{"formula": "H6K3Re", "sg": "Fm-3m, #225", "xc": "DFT (PBEsol)", "magnetic moment [μB per atom]": 0.20}